Calculated properties

formula; symmetry; case; theory; remark; result
Sr3Bi2Se6; R-3m; -0.5% uniaxial strain along [1-100]; rVV10; -; "energy relative to the unstrained cell 0.135 meV/atom; uniaxial stress, positive in tension -0.279 GPa"
rutile-type ZrO2; P42/mnm, #136; +3% biaxial strain in the (001) plane, other dimensions held; rigid-ion Morse (force field); -; "energy relative to the unstrained cell 38.24 meV/atom; mean in-plane stress, positive in tension 14.77 GPa"
Ba2LaTaO6; C2/m, #12; -3% biaxial strain in the (001) plane, other dimensions held; DFT (LDA); -; "energy relative to the unstrained cell 28.67 meV/atom; mean in-plane stress, positive in tension -10.14 GPa"
α-SnS; Pnma, #62; -2.25% uniaxial strain along [010]; DFT-r2SCAN; -; "energy relative to the unstrained cell 1.938 meV/atom; uniaxial stress, positive in tension -1.061 GPa"
GaAl3As4; P-43m, #215; -1.5% biaxial strain in the (001) plane; GFN1-xTB (tight binding); -; "energy relative to the unstrained cell 2.621 meV/atom; mean in-plane stress, positive in tension -1.291 GPa"
Ga2TeSe; R3m, #160; +3% biaxial strain in the (0001) plane; optB88-vdW; -; "energy relative to the unstrained cell 12.06 meV/atom; mean in-plane stress, positive in tension 2.146 GPa"
Sn2OFBr; Cmme, #67; +1.8% shear strain between [010] and [001]; mBEEF; -; "energy relative to the unstrained cell -3.455 meV/atom; shear stress -0.301 GPa"
GaNbO4; C2/m, #12; -1.5% biaxial strain in the (001) plane; DFT-PBEsol; -; "energy relative to the unstrained cell 6.156 meV/atom; mean in-plane stress, positive in tension -5.412 GPa"
AlSb; P63/mmc, #194; -1% biaxial strain in the (0001) plane; DFT-r2SCAN; doubtful; energy relative to the unstrained cell 1.260 meV/atom
InAu2Sb; R-3m, #166; +2.4% uniaxial strain along [1-100]; DFT-PBEsol; doubtful; energy relative to the unstrained cell 0.019 meV/atom
InAlP2; P3m1; -1.5% biaxial strain in the (0001) plane; DFT-PBEsol; -; "energy relative to the unstrained cell 5.332 meV/atom; mean in-plane stress, positive in tension -2.526 GPa"
Fr6H2BrCl3; Cm, #8; +3% biaxial strain in the (100) plane; PET-MAD-S 1.6 (machine-learned potential); -; "energy relative to the unstrained cell 3.899 meV/atom; mean in-plane stress, positive in tension 0.424 GPa"
half-Heusler NbIrGe; F-43m, #216; -3% uniaxial strain along [111]; DFT-r2SCAN; -; "energy relative to the unstrained cell 13.98 meV/atom; uniaxial stress, positive in tension -8.282 GPa"
Ra2AuInO4; P4/mmm, #123; +1.5% biaxial strain in the (110) plane, other dimensions held; DFT-r2SCAN; -; "energy relative to the unstrained cell 5.727 meV/atom; mean in-plane stress, positive in tension 3.069 GPa"
SrRu2O6; P-31m, #162; +1.6% biaxial strain in the (10-10) plane; rVV10; -; "energy relative to the unstrained cell 2.367 meV/atom; mean in-plane stress, positive in tension 1.862 GPa"
Mg3ZnSi2O8; Cm, #8; +3% uniaxial strain along [001], other dimensions held; rigid-ion Morse (force field); -; "energy relative to the unstrained cell 7.322 meV/atom; uniaxial stress, positive in tension 8.029 GPa"
2H-WTe2; -; +2% uniaxial strain along [0001]; rev-vdW-DF2; -; "energy relative to the unstrained cell 1.208 meV/atom; uniaxial stress, positive in tension 0.768 GPa"
Sr2Sb2O2S3; C2/m, #12; +1.2% biaxial strain in the (001) plane; r²SCAN+rVV10; -; "energy relative to the unstrained cell 2.185 meV/atom; mean in-plane stress, positive in tension 1.336 GPa"
NbW4Mo; C2/m, #12; -1.5% uniaxial strain along [010]; MACE-MPA-0 (machine-learned potential); -; "energy relative to the unstrained cell 3.709 meV/atom; uniaxial stress, positive in tension -4.859 GPa"
Cs2PbBrI3; Immm; +0.8% biaxial strain in the (001) plane; DFT-PBEsol; -; "energy relative to the unstrained cell 0.668 meV/atom; mean in-plane stress, positive in tension 0.265 GPa"
RbMgCl3; Pm-3m, #221; +0.5% biaxial strain in the (110) plane; r²SCAN+D4; -; "energy relative to the unstrained cell 0.288 meV/atom; mean in-plane stress, positive in tension 0.368 GPa"
B3NP2; Imm2; -1.5% uniaxial strain along [010]; DFT-PBEsol; -; "energy relative to the unstrained cell 3.334 meV/atom; uniaxial stress, positive in tension -7.480 GPa"
SrO2; Immm, #71; -2% uniaxial strain along [100]; DFT-r2SCAN; -; "energy relative to the unstrained cell 1.625 meV/atom; uniaxial stress, positive in tension -1.644 GPa"
K2CaCdSb2; P-4m2, #115; +1.2% uniaxial strain along [100]; DFT-r2SCAN; -; "energy relative to the unstrained cell 0.664 meV/atom; uniaxial stress, positive in tension 0.507 GPa"